## monoclinic HfO2, substitutional Sn on the Hf site paired with Cu at an interstitial site, charge +3, atom: Sn with 7 O at 2.03 to 2.39 Å, part of the defect
r2SCAN ΔSCF results
remark: such values missed their lab check, which had only other elements
core-level Sn 3d binding-energy shift (relative to Sn on Hf's site at charge 0): 0.71 eV
initial-state part of the Sn 3d shift (relative to Sn on Hf's site at charge 0): 0.74 eV
final-state (screening) part of the Sn 3d shift (relative to Sn on Hf's site at charge 0): -0.03 eV